DFT results

With BEEF-vdW, we obtain for Ge3La2Ni in Pmm2, #25 a formation energy from the elements of -0.76 eV per atom.
Calculations on BAl4N2As3 in I-4m2 with rVV10 yield a formation energy from the elements of -0.46 eV per atom.